Computed values

compound & system & method & remark & barrier to migrate 10 Å from its lowest site [eV] \\
\hline
an extra Ag atom in amorphous Ga2O3 & charge +1, mean over cells & DD-PBE0 on r2SCAN geometries & not checked against measurements; a learned potential made the glass; a lower path may be missing & 3.06 \\
added Mn atom in a-Si₂N₂O & charge +1, mean over cells & HSE06 on r2SCAN geometries & not checked against measurements; a learned potential made the glass; the guest binds to a flaw of the glass in some cells; may be too low, as a lower state was found; a lower path may be missing & 1.96 \\